Computed values

Q: What does HSE12 give for In₄PdSr (P2₁/m)?
A: The D(E) averaged from about 0.4 eV below to about 0.4 eV above EF is 0.322 states/eV per atom.

Task: estimate the DFT-r2SCAN result for a (110)-oriented Ag₅Zr₃ surface (P4/mmm) (7.1 Å thick).
Answer: surface formation energy 1.34 J m-2

Q: What does DFT-r2SCAN give for a substitutional P impurity at the Sb site (P_{Sb}) (site 1 of 3) in AlGa₂Sb₃ (Cc) (with 16.7% phosphorus)?
A: The calculated largest Eg near the Fermi energy is 0.666 eV and the calculated HOMO-LUMO energy gap ΔEHL is 0.666 eV.

Q: What does r²SCAN+rVV10 give for a neutral Li interstitial in K4CdCl6 (R-3c) (44-atom cell) (remark: doubtful: the moment doesn't fit the electron count, so bands are partly filled on this k-mesh)?
A: The net spin magnetization integrated over the cell is 0.750 Bohr magnetons and the maximum spin magnetic moment on a single atom is 0.140 Bohr magnetons.